{"compound": "monoclinic Bi2Sb2As3P", "space_group": "Cm, no. 8", "method": "MS-PBEl", "remark": "doubtful: it includes the strain energy of another functional's geometry", "ΔE_mix vs. Pm BiSbAs2 and Pm BiSbP2 [meV/atom]": 3.887}